Zr2InC MAX phase, electrons in the conduction band by HSE06+SOC → Seebeck coefficient S at T = 600 K and doping concentration 1e+21 cm⁻³ 3 μV/K
SrBiSbO6 (space group P-31c, #163), valence-band holes by HSE06+SOC (remark: The holes are so heavy that they may hop rather than move in bands, which the calculation assumes) → Seebeck coefficient S at T = 600 K and doping concentration 1e+18 cm⁻³ 848 μV/K, Seebeck coefficient S at T = 600 K and doping concentration 1e+19 cm⁻³ 650 μV/K, Seebeck coefficient S at T = 600 K and doping concentration 1e+20 cm⁻³ 452 μV/K, Seebeck coefficient S at T = 600 K and doping concentration 1e+21 cm⁻³ 255 μV/K
Rb3CuO2 (space group P21/c, #14), electrons in the conduction band by r2SCAN+SOC → Seebeck coefficient S at T = 600 K and doping concentration 1e+21 cm⁻³ -43 μV/K
Sb4SiTe7 (space group P-3m1, #164), valence-band holes by r2SCAN+SOC (remark: The undoped crystal's own electrons and holes change the coefficient by 10 μV/K or more up to 10¹⁸ per cm³ at 300 K, up to 10¹⁹ at 600 K and up to 10²⁰ at 900 K, and the second set's often at heavier doping and lower temperature too. Those values hang on the gap, and on giving electrons and holes the same relaxation time. r2SCAN usually makes a gap too narrow. HSE06 gives these bands a gap of 0.08 eV) → Seebeck coefficient S at T = 600 K and doping concentration 1e+18 cm⁻³ 91 μV/K, Seebeck coefficient S at T = 600 K and doping concentration 1e+21 cm⁻³ 37 μV/K
Ba3Bi2MgO9 (space group P-3m1), holes by HSE06+SOC → Seebeck coefficient S at T = 600 K and doping concentration 1e+18 cm⁻³ 727 μV/K, Seebeck coefficient S at T = 600 K and doping concentration 1e+19 cm⁻³ 626 μV/K, Seebeck coefficient S at T = 600 K and doping concentration 1e+20 cm⁻³ 429 μV/K, Seebeck coefficient S at T = 600 K and doping concentration 1e+21 cm⁻³ 236 μV/K
Bi2Ge3Te6 (space group R-3m), holes by r2SCAN+SOC (remark: The undoped crystal's own electrons and holes change the coefficient by 10 μV/K or more up to 10¹⁸ per cm³ at 300 K, up to 10²⁰ at 600 K and up to 10²⁰ at 900 K, and the second set's often at heavier doping and lower temperature too. Those values hang on the gap, and on giving electrons and holes the same relaxation time. r2SCAN usually makes a gap too narrow. HSE06 gives these bands a gap of 0.19 eV) → Seebeck coefficient S at T = 600 K and doping concentration 1e+21 cm⁻³ 80 μV/K
Ca3LaP2N (space group Immm, #71), valence-band holes by HSE06+SOC → Seebeck coefficient S at T = 600 K and doping concentration 1e+18 cm⁻³ 607 μV/K, Seebeck coefficient S at T = 600 K and doping concentration 1e+19 cm⁻³ 410 μV/K, Seebeck coefficient S at T = 600 K and doping concentration 1e+20 cm⁻³ 222 μV/K, Seebeck coefficient S at T = 600 K and doping concentration 1e+21 cm⁻³ 81 μV/K
ZnS (space group P63mc), electrons by HSE06+SOC → Seebeck coefficient S at T = 600 K and doping concentration 1e+18 cm⁻³ -378 μV/K, Seebeck coefficient S at T = 600 K and doping concentration 1e+19 cm⁻³ -190 μV/K, Seebeck coefficient S at T = 600 K and doping concentration 1e+20 cm⁻³ -59 μV/K
Nb2NiSe2S4 (space group C2/m, #12), electrons in the conduction band by HSE06+SOC → Seebeck coefficient S at T = 600 K and doping concentration 1e+18 cm⁻³ -6 μV/K, Seebeck coefficient S at T = 600 K and doping concentration 1e+19 cm⁻³ -6 μV/K, Seebeck coefficient S at T = 600 K and doping concentration 1e+21 cm⁻³ -3 μV/K
LiMg2RuH7 (space group P63/mmc, #194), valence-band holes by HSE06+SOC (remark: The holes are so heavy that they may hop rather than move in bands, which the calculation assumes) → Seebeck coefficient S at T = 600 K and doping concentration 1e+18 cm⁻³ 852 μV/K, Seebeck coefficient S at T = 600 K and doping concentration 1e+19 cm⁻³ 654 μV/K, Seebeck coefficient S at T = 600 K and doping concentration 1e+20 cm⁻³ 455 μV/K, Seebeck coefficient S at T = 600 K and doping concentration 1e+21 cm⁻³ 258 μV/K
orthorhombic iron ditelluride, electrons in the conduction band by HSE06+SOC → Seebeck coefficient S at T = 600 K and doping concentration 1e+18 cm⁻³ -765 μV/K, Seebeck coefficient S at T = 600 K and doping concentration 1e+19 cm⁻³ -568 μV/K, Seebeck coefficient S at T = 600 K and doping concentration 1e+20 cm⁻³ -374 μV/K, Seebeck coefficient S at T = 600 K and doping concentration 1e+21 cm⁻³ -204 μV/K
MgTiSiO5 (space group Cc, #9), electrons in the conduction band by HSE06+SOC → Seebeck coefficient S at T = 600 K and doping concentration 1e+18 cm⁻³ -776 μV/K, Seebeck coefficient S at T = 600 K and doping concentration 1e+19 cm⁻³ -578 μV/K, Seebeck coefficient S at T = 600 K and doping concentration 1e+20 cm⁻³ -381 μV/K, Seebeck coefficient S at T = 600 K and doping concentration 1e+21 cm⁻³ -190 μV/K
potassium pyruvate (space group P21/c, #14), electrons in the conduction band by HSE06+SOC → Seebeck coefficient S at T = 600 K and doping concentration 1e+18 cm⁻³ -711 μV/K, Seebeck coefficient S at T = 600 K and doping concentration 1e+19 cm⁻³ -512 μV/K, Seebeck coefficient S at T = 600 K and doping concentration 1e+20 cm⁻³ -315 μV/K, Seebeck coefficient S at T = 600 K and doping concentration 1e+21 cm⁻³ -129 μV/K
rhombohedral barium cerium oxide (space group R-3c, #167), electrons in the conduction band by HSE06+SOC (remark: The electrons are so heavy that they may hop rather than move in bands, which the calculation assumes) → Seebeck coefficient S at T = 600 K and doping concentration 1e+18 cm⁻³ -846 μV/K, Seebeck coefficient S at T = 600 K and doping concentration 1e+19 cm⁻³ -648 μV/K, Seebeck coefficient S at T = 600 K and doping concentration 1e+20 cm⁻³ -450 μV/K, Seebeck coefficient S at T = 600 K and doping concentration 1e+21 cm⁻³ -253 μV/K
C11H9CuIN3O (space group P-1, #2), valence-band holes by r2SCAN+SOC (remark: The undoped crystal's own electrons and holes change the coefficient by 10 μV/K or more up to 10¹⁹ per cm³ at 900 K, and the second set's often at heavier doping and lower temperature too. Those values, of which some even have their sign reversed, hang on the gap, and on giving electrons and holes the same relaxation time. r2SCAN usually makes a gap too narrow. HSE06 gives these bands a gap of 2.62 eV; The holes are so heavy that they may hop rather than move in bands, which the calculation assumes) → Seebeck coefficient S at T = 600 K and doping concentration 1e+18 cm⁻³ 706 μV/K, Seebeck coefficient S at T = 600 K and doping concentration 1e+21 cm⁻³ 102 μV/K
eta-Ta2N3, valence-band holes by HSE06+SOC → Seebeck coefficient S at T = 600 K and doping concentration 1e+21 cm⁻³ 9 μV/K
barium fluorozirconate (space group P21/c, #14), valence-band holes by HSE06+SOC (remark: The holes are so heavy that they may hop rather than move in bands, which the calculation assumes) → Seebeck coefficient S at T = 600 K and doping concentration 1e+18 cm⁻³ 835 μV/K, Seebeck coefficient S at T = 600 K and doping concentration 1e+19 cm⁻³ 637 μV/K, Seebeck coefficient S at T = 600 K and doping concentration 1e+20 cm⁻³ 438 μV/K, Seebeck coefficient S at T = 600 K and doping concentration 1e+21 cm⁻³ 242 μV/K
Ba4InSbO8 (space group Cmmm, #65), valence-band holes by HSE06+SOC → Seebeck coefficient S at T = 600 K and doping concentration 1e+18 cm⁻³ 741 μV/K, Seebeck coefficient S at T = 600 K and doping concentration 1e+19 cm⁻³ 543 μV/K, Seebeck coefficient S at T = 600 K and doping concentration 1e+20 cm⁻³ 346 μV/K, Seebeck coefficient S at T = 600 K and doping concentration 1e+21 cm⁻³ 164 μV/K
strontium hexagallate magnetoplumbite, electrons in the conduction band by r2SCAN+SOC → Seebeck coefficient S at T = 600 K and doping concentration 1e+18 cm⁻³ -421 μV/K, Seebeck coefficient S at T = 600 K and doping concentration 1e+19 cm⁻³ -230 μV/K, Seebeck coefficient S at T = 600 K and doping concentration 1e+20 cm⁻³ -78 μV/K
Mg4B6O12S (space group I-43m, #217), valence-band holes by HSE06+SOC → Seebeck coefficient S at T = 600 K and doping concentration 1e+18 cm⁻³ 795 μV/K, Seebeck coefficient S at T = 600 K and doping concentration 1e+19 cm⁻³ 596 μV/K, Seebeck coefficient S at T = 600 K and doping concentration 1e+20 cm⁻³ 398 μV/K, Seebeck coefficient S at T = 600 K and doping concentration 1e+21 cm⁻³ 204 μV/K
Ca2Ni3O8 (space group C2/m), electrons by HSE06+SOC → Seebeck coefficient S at T = 600 K and doping concentration 1e+18 cm⁻³ -757 μV/K, Seebeck coefficient S at T = 600 K and doping concentration 1e+19 cm⁻³ -559 μV/K, Seebeck coefficient S at T = 600 K and doping concentration 1e+20 cm⁻³ -361 μV/K, Seebeck coefficient S at T = 600 K and doping concentration 1e+21 cm⁻³ -166 μV/K
Sr5Ge2N6 (space group C2/c, #15), valence-band holes by r2SCAN+SOC → Seebeck coefficient S at T = 600 K and doping concentration 1e+21 cm⁻³ 122 μV/K
yttrium diselenide (space group P21/c, #14), electrons in the conduction band by r2SCAN+SOC (remark: The undoped crystal's own electrons and holes change the coefficient by 10 μV/K or more up to 10¹⁸ per cm³ at 300 K, up to 10¹⁹ at 600 K and up to 10²⁰ at 900 K, and the second set's often at heavier doping and lower temperature too. Those values, of which some even have their sign reversed, hang on the gap, and on giving electrons and holes the same relaxation time. r2SCAN usually makes a gap too narrow. HSE06 gives these bands a gap of 0.54 eV) → Seebeck coefficient S at T = 600 K and doping concentration 1e+20 cm⁻³ -107 μV/K
NaHgPO4 (space group Cmcm, #63), valence-band holes by HSE06+SOC → Seebeck coefficient S at T = 600 K and doping concentration 1e+18 cm⁻³ 777 μV/K, Seebeck coefficient S at T = 600 K and doping concentration 1e+19 cm⁻³ 578 μV/K, Seebeck coefficient S at T = 600 K and doping concentration 1e+20 cm⁻³ 381 μV/K, Seebeck coefficient S at T = 600 K and doping concentration 1e+21 cm⁻³ 191 μV/K